DFT results

At the r2SCAN+rVV10 level, ScBiO4 [C2/c] shows a CBM effective mass of 0.38 m0.
According to r2SCAN meta-GGA, Cs2Ac2Se3S [Pm] (remark: doubtful) has a CBM effective mass of 0.54 m0.